First-principles data

rhombohedral MgSc2SiSe6 in R-3 by DFT (r2SCAN) -> calculated lowest direct band-gap energy E_dir 0.990 eV
geikielite (MgTiO3), -4.5% [0001] uniaxial strain, lateral dimensions fixed by mBJ -> calculated lowest direct band-gap energy E_dir 4.739 eV [experiment: unstrained MgTiO3 (geikielite, R-3): band gap 3.7 eV]
monoclinic ScTaO4 in P2_1, +3% shear deformation between [100] and [010] by hybrid DFT (HSE06) -> calculated lowest direct band-gap energy E_dir 4.699 eV
cubic Ba2CoNbO6 in Fm-3m, cell parameters taken from Sr2CoNbO6 by hybrid DFT (HSE06) (remark: doubtful: two programs disagree under PBEsol) -> calculated lowest direct band-gap energy E_dir 3.702 eV